Computed values

α-aluminum oxide (#167), La at the Al position next to Y at the Al position, charge +2, spin 1, about C1 symmetry, nucleus: O with 2 Al at 1.88 to 1.95 Å, 1 O at 2.14 Å, 1 La at 2.22 Å and 1 Y at 2.26 Å, 6.04 Å from the atom with the most spin; r²SCAN on HSE06 geometries (remark: in a test radical the isotropic part was over 25% off the all-electron value); a_iso(¹⁷O) -43.0 MHz; ¹⁷O dipolar hyperfine coupling T (A∥ = a_iso + 2T) -31.6 MHz
HfO2 (Pca21), La on Hf's site next to interstitial H, charge -1, spin 1/2, about C1 symmetry, nucleus: O with 4 Hf at 2.13 to 2.23 Å and 1 H at 2.30 Å, 2.3 Å from the atom with the most spin; HSE06 (remark: this charge is never the stable one; the electron may be partly the host's own); a_iso(¹⁷O) -14.9 MHz; ¹⁷O dipolar hyperfine coupling T (A∥ = a_iso + 2T) -6.11 MHz; nuclear quadrupole coupling constant of ¹⁷O -1.36 MHz; electric field gradient asymmetry parameter 0.60; local spin population from Voronoi analysis 0.035 electrons; Ns↑ − Ns↓ in the atom's PAW sphere 0.002 electrons